MoCl4* → MoCl3* + Cl* on H-precovered, Si-terminated Mo3Si(110) (14.8 H/nm²), slab cell with a surface area of 1.35 nm²; rev-vdW-DF2 (remark: this method missed its lab check on clean surfaces' barriers; the saddle has no imaginary mode on a rigid slab; the layer rearranges into a higher form than its reference, and a lower one may exist); transition-state energy relative to the gas-phase reactant -2.50 eV; transition-state destabilization relative to the clean surface, both energies referenced to the gas (positive = less stable) 0.65 eV
HCl* → Cl* + H* on Cl-precovered Rh(211) (5.6 Cl atoms/nm²), slab cell with a surface area of 1.07 nm²; RPBE//rev-vdW-DF2 (remark: any barrier to entering the layer is left out); transition-state energy relative to the gas-phase reactant 0.34 eV
dissociation of adsorbed Si3H8 into adsorbed SiH3SiHSiH3 and adsorbed H on the Si-terminated (011) surface of IrSi (b < a < c setting) precovered with 8.9 Cl per nm², slab cell with a surface area of 1.57 nm²; rev-vdW-DF2 (remark: this method missed its lab check on clean surfaces' barriers; any barrier to entering the layer is left out); transition-state energy relative to the gas-phase reactant 0.24 eV
MoBr4* → MoBr3* + Br* on Mo(110) precovered with 14.3 Al/nm², slab cell with a surface area of 1.12 nm²; RPBE//rev-vdW-DF2; transition-state energy relative to the gas-phase reactant -1.92 eV
I-loss step SiI3OCH(CH2N(CH3)2)(CH3)* → SiI2OCH(CH2N(CH3)2)(CH3)* + I* on the mixed Ni/Si-terminated NiSi(010) slab (axes b < a < c); r²SCAN+rVV10//rev-vdW-DF2 (remark: the same calculation in rev-vdW-DF2 missed its lab check; it probably has a faster way to split); transition-state energy relative to the gas-phase reactant -1.74 eV
H loss from CoH(PF3)4* to give Co(PF3)4* and H* on the Si-terminated (111) facet of CoSi2 already carrying 6.1 Si adatoms per nm², slab cell with a surface area of 1.49 nm²; RPBE//rev-vdW-DF2 (remark: the barrier may be too low, as DFT didn't follow the whole path); transition-state energy relative to the gas-phase reactant 0.89 eV
CH3CH2I* dissociation to CH3CHI* + H* on CH3/Ru(0001) with 5.9 CH3 species/nm², slab cell with a surface area of 1.02 nm²; rev-vdW-DF2 (remark: this method missed its lab check on clean surfaces' barriers; the barrier may be too high, as the path starts above the reactants' lowest state; any barrier to entering the layer is left out); transition-state energy relative to the gas-phase reactant 0.08 eV
reaction Ni(CH2CHCH2)(Cp)* → Ni(cyclo[CCHCHCHCH])(CH2CHCH2)* + H* on Ni-terminated δ-Ni2Si(100) (axes b < a < c) precovered with 2.9 N(CH3)2 per nm², slab cell with a surface area of 1.05 nm²; optB88-vdW//rev-vdW-DF2 (remark: the same calculation in rev-vdW-DF2 missed its lab check on clean surfaces' barriers; the layer rearranges into a higher form than its reference, and a lower one may exist); transition-state energy relative to the gas-phase reactant -0.32 eV
the reaction SiH3N(C(CH3)(NCH3))(CH3)* → Me-amd* + SiH3* on Ni(111), Me-amd: N,N'-dimethylacetamidinate; r²SCAN+rVV10//rev-vdW-DF2 (remark: the same calculation in rev-vdW-DF2 missed its lab check; it probably has a faster way to split; only an estimate, as no saddle converged; a reactant or product has no intact minimum); transition-state energy relative to the gas-phase reactant -0.40 eV
Al(C2H5)3* → Al(C2H5)2* + C2H5* on the (110) face of NiAl, Al/Ni-terminated, with 1.2 iPr-amd nm⁻² preadsorbed, 1.64 nm² cell, iPr-amd: N,N'-diisopropylacetamidinate; r²SCAN+rVV10//rev-vdW-DF2 (remark: the same calculation in rev-vdW-DF2 missed its lab check on clean surfaces' barriers; an earlier saddle may be higher); transition-state energy relative to the gas-phase reactant -0.69 eV
reaction WO2Cl2* → WO2Cl* + Cl* on Si-terminated tetragonal WSi2(112) precovered with 4.0 N(CH3)2 per nm², slab cell with a surface area of 1.24 nm²; rev-vdW-DF2 (remark: this method missed its lab check on clean surfaces' barriers; the saddle has no imaginary mode on a rigid slab; the surface itself rearranges; the layer rearranges into a higher form than its reference, and a lower one may exist; any barrier to entering the layer is left out); transition-state energy relative to the gas-phase reactant -0.69 eV
elementary step Si3H8* → SiH3SiHSiH3* + H* on NbSi2(10-12) (Si termination) with CH3O pre-adsorbed at 7.8 per nm², slab cell with a surface area of 1.53 nm²; optB88-vdW//rev-vdW-DF2 (remark: the same calculation in rev-vdW-DF2 missed its lab check on clean surfaces' barriers; the surface itself rearranges; the barrier may be too low, as DFT didn't follow the whole path); transition-state energy relative to the gas-phase reactant 1.42 eV
Si3H8* → SiH3SiH2* + SiH3* step on Si-terminated NiSi2(111) already holding 1.7 PF3* per nm², slab cell with a surface area of 1.15 nm²; rev-vdW-DF2 (remark: this method missed its lab check on clean surfaces' barriers; any barrier to entering the layer is left out; only an estimate, as no saddle converged); transition-state energy relative to the gas-phase reactant 0.20 eV
reaction SiH3N(CH3)2* → N(CH3)2* + SiH3* on Si-terminated TaSi2(10-12) precovered with 3.9 N(CH3)2 per nm², slab cell with a surface area of 1.53 nm²; r²SCAN+rVV10//rev-vdW-DF2 (remark: the same calculation in rev-vdW-DF2 missed its lab check on clean surfaces' barriers; the barrier may be far too high, as the path may not begin at the reactant's lowest pose; the layer rearranges into a higher form than its reference, and a lower one may exist; a lower path, on which other bonds change too, may exist); transition-state energy relative to the gas-phase reactant 0.75 eV
reaction Ir(C2H4)2(acac)* → Ir(C2H4)(acac)* + C2H4* on Ir(211) precovered with 2.2 Si per nm², 1.82 nm² cell, acac: acetylacetonate; rev-vdW-DF2 (remark: this method missed its lab check on clean surfaces' barriers; only an estimate, as no saddle converged); transition-state energy relative to the gas-phase reactant -3.03 eV
elementary step Ta(CH3)3Cl2* → Ta(CH2)(CH3)2Cl2* + H* on Al3Ta(110) (Al termination) with CH3 pre-adsorbed at 7.2 per nm², slab cell with a surface area of 1.4 nm²; RPBE//rev-vdW-DF2 (remark: the layer has a lower arrangement that the search missed; a lower path may have been missed); transition-state energy relative to the gas-phase reactant 3.12 eV
reaction Al(N(CH3)2)2(iPr-amd)* → Al(N(CH3)2)2* + iPr-amd* on Al/Cu-terminated θ-CuAl2(101), iPr-amd: N,N'-diisopropylacetamidinate; RPBE//rev-vdW-DF2 (remark: the surface itself rearranges; DFT didn't follow the whole path); transition-state energy relative to the gas-phase reactant 1.75 eV
reaction SiH3N(CH3)2* → N(CH3)2* + SiH3* on Si-terminated C54-TiSi2(111) precovered with 5.9 I per nm², slab cell with a surface area of 1.36 nm²; RPBE//rev-vdW-DF2 (remark: the layer has a lower arrangement that the search missed; the surface itself rearranges; any barrier to entering the layer is left out); transition-state energy relative to the gas-phase reactant 1.94 eV
the reaction Rh(CH2CHCH2)(CO)2* → Rh(CH2CCH2)(CO)2* + H* on Si-terminated MnP-type RhSi(011) (axes b < a < c) precovered with 12.6 Si per nm², 1.58 nm² cell; r²SCAN+rVV10//rev-vdW-DF2 (remark: the same calculation in rev-vdW-DF2 missed its lab check on clean surfaces' barriers; the barrier may be too high, as the path starts above the reactants' lowest state; the search may have missed a lower arrangement of the layer); transition-state energy relative to the gas-phase reactant -0.13 eV; transition-state destabilization relative to the clean surface, both energies referenced to the gas (positive = less stable) 1.06 eV
the reaction Ti(N(CH3)2)2Cl2* → Ti(N(CH3)2)Cl2* + N(CH3)2* on Al-terminated γ-TiAl(110) precovered with 7.3 Cl per nm², 1.37 nm² cell; RPBE//rev-vdW-DF2 (remark: the layer has a lower arrangement that the search missed; the surface itself rearranges; counts from the reactant's rearranged layer; the top may be too high, as its layer is in a higher form than the reactant's; the search may have missed a lower arrangement of the layer; may include a further rebuilding of the surface; the layer is metastable; any barrier to entering the layer is left out); transition-state energy relative to the gas-phase reactant 3.02 eV
the reaction AlH3(N(CH3)3)* → AlH3* + N(CH3)3* on Al/Ir-terminated IrAl(110) precovered with 3.9 Al per nm², 1.02 nm² cell; RPBE//rev-vdW-DF2 (remark: the barrier may be far too high, as the path may not begin at the reactant's lowest pose; only an estimate, as no saddle converged); transition-state energy relative to the gas-phase reactant -0.65 eV; transition-state destabilization relative to the clean surface, both energies referenced to the gas (positive = less stable) 1.39 eV
surface reaction Mo(CO)6* → Mo(CO)5* + CO* over Si-terminated tetragonal MoSi2(112) pre-covered by 4.8 H atoms per square nanometre, slab cell with a surface area of 1.65 nm²; RPBE//rev-vdW-DF2 (remark: any barrier to entering the layer is left out); transition-state energy relative to the gas-phase reactant 1.83 eV
elementary step Al(CH3)2Cl* → Al(CH3)2* + Cl* on RhAl(110) (Al/Rh termination, F precoverage 11.9 nm⁻²), slab cell with a surface area of 1.01 nm²; RPBE//rev-vdW-DF2 (remark: the layer has a lower arrangement that the search missed; the surface itself rearranges; may include a further rebuilding of the surface; any barrier to entering the layer is left out; the top lies below the separated reactants or products); transition-state energy relative to the gas-phase reactant -0.28 eV